DFT results

With r²SCAN, we obtain for SrCaLaBiO₆ [Pc] a main component V_zz of the EFG tensor at Bi of -5.57 ×10²¹ V/m², a η_Q(Bi) of 0.90, an unsigned quadrupole coupling constant (QCC) of Bi of 56.8 MHz and a highest Bi NQR frequency of 8.81 MHz.